First-principles data

orthorhombic VSiCSn [Pmm2]
functional: DFT-LDA
net magnetization: 0.64 Bohr magnetons per atom

tetragonal Hf2WPt [P4/mmm]
functional: hybrid DFT (HSE06)
DOS near EF (about ±0.2 eV): 0.498 states/eV per atom
mean Fermi speed: 5.976 10⁵ m/s
GH: 71.88 GPa
isotropic Young's modulus in the Voigt–Reuss–Hill (VRH) scheme: 191.4 GPa
elastic stiffness coefficient c11: 276.3 GPa
elastic stiffness coefficient c12: 174.7 GPa

tetragonal Co3Zn2 [P4/mmm]
functional: optPBE-vdW
remark: doubtful
net magnetization: 0.77 Bohr magnetons per atom

alpha-N [Pa-3], at 2 GPa
functional: rev-vdW-DF2
remark: doubtful: two programs disagree under rev-vdW-DF2
directionally averaged hole effective mass (harmonic mean): 6.381 m_e

tetragonal Co2WSi3 [P-4m2]
functional: MACE-MPA-0 (machine-learned potential)
elastic stiffness coefficient c44: 82.29 GPa
VRH Poisson's ratio: 0.329
longitudinal sound speed in the polycrystalline material: 6.193 km s⁻¹
aggregate shear-wave velocity VS: 3.127 km s⁻¹
elastic-constant Debye temperature TD: 435.3 K

rhombohedral Co3Ni3In2 [R3m]
functional: BEEF-vdW
DOS near EF (about ±0.2 eV): 1.476 states/eV per atom
degree of spin polarisation around EF: -67.92 %
maximum local spin moment: 1.826 Bohr magnetons

tetragonal Cu2As2O2SSe [P4mm]
functional: r²SCAN+D4
calculated Eg: 0.00 eV

monoclinic Y2CBrCl [Cm], Cm atomic arrangement
functional: rev-vdW-DF2
energy relative to the P1 ordering: 0.000 meV per atom

tetragonal ScTiPd6 [P4/mmm], -2% isotropic strain within the (001) plane
functional: DFT (PBEsol)
strain energy per atom: 8.883 meV per atom
average in-plane normal stress (+ tensile, − compressive): -5.181 GPa

tetragonal V8Ni [I4/mmm]
functional: MACE-MPA-0 (machine-learned potential)
GH: 49.48 GPa
isotropic Young's modulus in the Voigt–Reuss–Hill (VRH) scheme: 136.8 GPa
elastic stiffness coefficient c11: 269.1 GPa
elastic stiffness coefficient c12: 152.8 GPa
elastic stiffness coefficient c13: 154.6 GPa
elastic stiffness coefficient c33: 275.2 GPa

triclinic C14H14N4O6 [P-1]
functional: HSE03
calculated minimum vertical band gap: 3.250 eV

D03 Fe3Al, -0.75% [110] uniaxial strain
functional: DFT (PBEsol)
net magnetization: 1.44 Bohr magnetons per atom
measured: unstrained Fe3Al (Fm-3m): saturation moment per atom = 1.3 μB

rhombohedral SrReF6 [R-3m]
functional: DFT (PBEsol)
remark: without LO-TO splitting
highest phonon wavenumber at q = 0 (without LO–TO splitting): 633 cm⁻¹

orthorhombic TiMoGe4 [F222]
functional: DFT (r2SCAN)
unit-cell parameter a: 4.898 Å
unit-cell edge length b: 8.709 Å
c lattice constant: 8.723 Å
ρ: 7.754 g/cm³
nearest-neighbor distance averaged over all atoms: 2.588 Å

rhombohedral YTlB2O6 [R-3]
functional: DFT (PBEsol)
calculated minimum vertical band gap: 2.956 eV

rhombohedral MgCd2Hg2Te5 [R3m]
functional: hybrid DFT (HSE06)
unit-cell parameter a: 4.632 Å
c lattice constant: 56.54 Å
ρ: 6.109 g/cm³
nearest-neighbor distance averaged over all atoms: 2.828 Å

orthorhombic Pd5SnAs2 [Immm]
functional: DFT (PBEsol)
V/N: 16.6 Å³ per atom

orthorhombic FeNi5Pd [Imm2]
functional: BLYP
net magnetization: 0.89 Bohr magnetons per atom

BeHgZn2Te2Se2 [P1]
functional: hybrid DFT (HSE06)
electron effective mass m*: 0.13 m_e

hexagonal Mn4ZnGaN2 [P-6m2]
functional: OFR2
net magnetization: 1.20 Bohr magnetons per atom

hexagonal SrFe2HfO6 [P-6m2]
functional: rMS-RPBEl
remark: doubtful: it includes the strain energy of another functional's geometry
E_form: -1.46 eV per atom

Hf2TiVO8 [Pmm2], -0.8% uniaxial strain along [010]
functional: DFT (r2SCAN)
DOS near EF (about ±0.4 eV): 0.135 states/eV per atom
degree of spin polarisation around EF: 99.11 %
maximum local spin moment: 1.033 Bohr magnetons
strain energy per atom: 0.741 meV per atom
uniaxial normal stress (compression negative): -2.310 GPa

tetragonal Ir8Co [I4/mmm]
functional: PET-OMat-S (machine-learned potential)
minimum optical phonon frequency ω_min at the Γ point (imaginary modes negative): 109.0 cm⁻¹

monoclinic TaNbMoS6 [Cm]
functional: rev-vdW-DF2
E_form: -1.08 eV per atom